First-principles data

Formula  Symmetry  System  Method  Remark  ²⁹Si Fermi contact term [MHz]  Axial component b of the ²⁹Si hyperfine tensor (A∥ = a + 2b) [MHz]
zinc-blende SiGe  -  B atom occupying a Ge lattice site complexed with a vacant Si site (B_Ge–Va_Si), an ordered alloy, charge 0, spin 1/2, about Cs symmetry, nucleus: Si with 4 Ge at 2.39 to 2.43 Å, 5.95 Å from the atom with the most spin, mean of 2 alike  DFT-HSE06  the isotropic part lacks core polarization  -19.7  -4.01
zircon-type HfSiO4  -  oxygen–silicon divacancy (Va_O–Va_Si), charge -1, spin 1/2, about C1 symmetry, nucleus: Si with 4 O at 1.62 to 1.63 Å, 5.46 Å from the atom with the most spin  DD-PBE0 on HSE06 geometries  this charge is never the stable one; the isotropic part lacks core polarization  -0.65  -0.18
β-SiC  -  N interstitial (N_i), 3C polytype, charge +2, spin 1/2, about C2v symmetry, nucleus: Si with 3 C at 1.83 to 1.86 Å and 1 N at 1.85 Å, 1.85 Å from the atom with the most spin, mean of 2 alike  DFT-HSE06  the isotropic part lacks core polarization  10.6  -0.21
α-quartz SiO2  -  H interstitial (H_i), charge 0, spin 1/2, about C2 symmetry, nucleus: Si with 4 O at 1.61 Å, 2.81 Å from the atom with the most spin, mean of 2 alike  DFT-HSE06  this charge is never the stable one; the isotropic part lacks core polarization  1.44  -0.65
diamond cubic Si  Fd-3m  Sn on Si's site next to interstitial C, charge +1, spin 1/2, about Cs symmetry, nucleus: Si with 1 C at 1.83 Å, 3 Si at 2.33 to 2.65 Å and 1 Sn at 2.70 Å, 1.83 Å from the atom with the most spin  DFT-HSE06  sensitive to the k-mesh; rough, as it's sensitive to the k-mesh; the isotropic part lacks core polarization  39.1  -0.89
beta-Si3N4  -  Si antisite on the N site complexed with a vacant N site (Si_N–Va_N), charge -3, spin 1/2, on the N site with 3 Si at a mean 1.74 Å and the N site with 3 Si at a mean 1.74 Å, about C1 symmetry, nucleus: Si with 3 Si at 2.18 to 2.20 Å, part of the defect, 3.39 Å from the atom with the most spin  DFT-HSE06  the isotropic part lacks core polarization  21.6  2.57
baddeleyite-type HfO2  -  Si atom occupying a Hf lattice site complexed with a H interstitial (Si_Hf–H_i), charge 0, spin 1/2, about C1 symmetry, nucleus: Si with 3 O at 1.64 to 1.67 Å, part of the defect and with the most spin  PBEsol on HSE06 geometries  this charge is never the stable one; the isotropic part lacks core polarization  -1027  -50.4